Calculations on Zn substituting for Ga in LaCo3Ga2 in P6/mmm (1 in 12) with DFT (r2SCAN) yield an electronic density of states near the Fermi level (within about 0.4 eV) of 0.693 states/eV per atom, a spin polarization around the Fermi energy of -40.03 %, a total spin moment m_s of the cell of 18.69 μB and a maximum spin magnetic moment on a single atom of 1.737 μB.
Calculations on manganese substituting for niobium in 2H-NbS2 (1-in-8 replacement) with DFT-LDA yield an electronic density of states near the Fermi level (within about 0.4 eV) of 0.642 states/eV per atom, a total spin moment m_s of the cell of 0.002 μB and a maximum spin magnetic moment on a single atom of 0.001 μB.
Calculations on a neutral nickel vacancy defect (site 2 of 3) in MnNi4P3Y2 in P-4m2 (40 atoms/cell) with DFT (PBEsol) yield an electronic density of states near the Fermi level (within about 0.4 eV) of 0.605 states/eV per atom, a spin polarization around the Fermi energy of 8.01 %, a total spin moment m_s of the cell of 13.91 μB and a maximum spin magnetic moment on a single atom of 3.026 μB.
Calculations on a neutral carbon vacancy defect in CMoN2Nb2 in P3m1 (24 atoms/cell) with optB88-vdW yield an electronic density of states near the Fermi level (within about 0.4 eV) of 0.398 states/eV per atom.
With hybrid DFT (HSE06), we obtain for a neutral tungsten vacancy defect (site 4 of 4) in TiW7 in P4/mmm (32 atoms/cell) an electronic density of states near the Fermi level (within about 0.4 eV) of 0.445 states/eV per atom.
Calculations on Sc2FePd in P4/mmm with DFT (r2SCAN) yield an electronic density of states near the Fermi level (within about 0.4 eV) of 0.328 states/eV per atom.
Calculations on a neutral titanium vacancy defect (next to 4 Mo, 4 Pt and 6 Ti) in Mo2PtTi3 in P4/mmm (24 atoms/cell) with r2SCAN+D3(BJ)-ATM yield an electronic density of states near the Fermi level (within about 0.4 eV) of 1.005 states/eV per atom.
Calculations on zinc substituting for aluminum in A15 AlMo3 in Pm-3n (1-in-8 replacement) with DFT-LDA yield an electronic density of states near the Fermi level (within about 0.4 eV) of 0.435 states/eV per atom.
Calculations on Mn substituting for Zr in Zr4Co7Ge6 in Im-3m (25% Mn) with DFT-LDA (remark: doubtful) yield an electronic density of states near the Fermi level (within about 0.4 eV) of 0.532 states/eV per atom and a total spin moment m_s of the cell of 3.933 μB.
Calculations on tellurium substituting for antimony (site 1 of 4) in Al6AsNSb4 in C2 (x_Te = 12.5%) with DFT (PBEsol) yield an electronic density of states near the Fermi level (within about 0.4 eV) of 0.144 states/eV per atom.
Calculations on Au3Ba2GeSn4 in P-4m2 with DFT (PBEsol) yield an electronic density of states near the Fermi level (within about 0.4 eV) of 0.366 states/eV per atom.
With DFT (PBEsol), we obtain for Fe3Ga3HfIrRh2Ti2 in Cm an electronic density of states near the Fermi level (within about 0.4 eV) of 0.306 states/eV per atom and an excess enthalpy over a mechanical mixture of Imm2 HfTi2Fe3Rh3Ga3 and Imm2 HfTi2Fe3Ir3Ga3 of -1.305 meV atom⁻¹.
Calculations on Co2FeGa3Zr3 in P-62m with DFT (PBEsol) yield an electronic density of states near the Fermi level (within about 0.4 eV) of 0.790 states/eV per atom, a spin polarization around the Fermi energy of -3.83 %, a maximum spin magnetic moment on a single atom of 0.716 μB and an excess enthalpy over a mechanical mixture of P-62m ZrCoGa and P-62m ZrFeGa of 2.976 meV atom⁻¹.
Calculations on a neutral Ti vacancy (next to 3 Ti, 12 Zn and 1 Zr) in ZrTi3Zn8 in P3m1 (36-atom cell) with r2SCAN+D3(BJ)-ATM yield an electronic density of states near the Fermi level (within about 0.4 eV) of 0.475 states/eV per atom, a spin polarization around the Fermi energy of -3.60 %, a total spin moment m_s of the cell of 13.73 μB and a maximum spin magnetic moment on a single atom of 1.358 μB.
With DFT (r2SCAN), we obtain for P substituting for C (next to 4 Si) in Ge3Si11C2 in P1 (1 in 4) an electronic density of states near the Fermi level (within about 0.4 eV) of 0.122 states/eV per atom.
Calculations on Mg3Rh2NiIn3 in P-62m with DFT (r2SCAN) yield an electronic density of states near the Fermi level (within about 0.4 eV) of 0.432 states/eV per atom.
With DFT (r2SCAN), we obtain for AgCl6Cs2Pb in Fm-3m an electronic density of states near the Fermi level (within about 0.4 eV) of 0.147 states/eV per atom, a G_H of 11.82 GPa, a Hill-averaged Young's modulus of 31.42 GPa, an elastic stiffness coefficient c11 of 49.47 GPa, an elastic stiffness coefficient c12 of 21.28 GPa and an elastic stiffness coefficient c44 of 10.50 GPa.
Calculations on Ba substituting for Sr in Sr2Ca2Au in C2/m (1 in 12) with hybrid DFT (HSE06) (remark: doubtful: the cells may differ in a second way, such as a distortion that only some of them made, so their differences needn't come from the stated change) yield an electronic density of states near the Fermi level (within about 0.4 eV) of 0.836 states/eV per atom.
With DFT (PBEsol), we obtain for Ni14SiV in P4/mmm an electronic density of states near the Fermi level (within about 0.4 eV) of 1.407 states/eV per atom, a spin polarization around the Fermi energy of -28.04 % and a maximum spin magnetic moment on a single atom of 0.504 μB.
Calculations on cadmium substituting for indium in Ge2InYb2 in P4/mbm (1-in-6 replacement) with DFT (r2SCAN) (remark: doubtful: two programs disagree under PBEsol) yield an electronic density of states near the Fermi level (within about 0.4 eV) of 4.534 states/eV per atom.
Calculations on iron substituting for ruthenium in CoRuTaZn in F-43m (1-in-8 replacement) with r2SCAN+rVV10 yield an electronic density of states near the Fermi level (within about 0.4 eV) of 0.234 states/eV per atom.
With optB86b-vdW, we obtain for Hf3TiV2Si4Ge2 in Pmm2 an electronic density of states near the Fermi level (within about 0.4 eV) of 0.727 states/eV per atom.
Calculations on Hf substituting for W (next to 4 Ta and 4 W) in Ta2W5 in R-3m (1 in 20) with r2SCAN+SOC yield an electronic density of states near the Fermi level (within about 0.4 eV) of 0.483 states/eV per atom.
Calculations on a neutral carbon vacancy defect (next to 2 Nb, 3 Ta and 1 Ti) in C6Nb2Ta3Ti in P-1 (24 atoms/cell) with DFT (r2SCAN) yield an electronic density of states near the Fermi level (within about 0.4 eV) of 0.314 states/eV per atom.
Calculations on Ge3Sr5 in I4/mcm with optB86b-vdW (remark: doubtful: the average over energy may be far from the value at the Fermi level itself, and can even change the other way) yield an electronic density of states near the Fermi level (within about 0.4 eV) of 0.589 states/eV per atom.
With SOGGA, we obtain for HfSiV in Fmmm an electronic density of states near the Fermi level (within about 0.4 eV) of 0.585 states/eV per atom.
With r2SCAN+rVV10, we obtain for Co4CuTi in F-43m (remark: doubtful) an electronic density of states near the Fermi level (within about 0.4 eV) of 0.899 states/eV per atom, a spin polarization around the Fermi energy of -52.78 % and a maximum spin magnetic moment on a single atom of 1.747 μB.
With HISS, we obtain for Ca2Ga3Ir4Zn in P-4m2 an electronic density of states near the Fermi level (within about 0.4 eV) of 0.264 states/eV per atom.
Calculations on a neutral La vacancy in La2GaSb4 in P-4m2 (28-atom cell) with DFT (r2SCAN) yield an electronic density of states near the Fermi level (within about 0.4 eV) of 0.239 states/eV per atom.
With DFT (PBEsol), we obtain for RuTa3 in Fm-3m an electronic density of states near the Fermi level (within about 0.4 eV) of 0.629 states/eV per atom.
With r2SCAN-L, we obtain for a neutral interstitial copper atom in Hf4Se10Ta in C2/m (30 atoms/cell) (remark: doubtful: the cells may differ in a second way, such as a distortion that only some of them made, so their differences needn't come from the stated change) an electronic density of states near the Fermi level (within about 0.4 eV) of 0.226 states/eV per atom.
With AM05, we obtain for HfO2Ti5Zr2 in I4/mmm an electronic density of states near the Fermi level (within about 0.4 eV) of 0.938 states/eV per atom.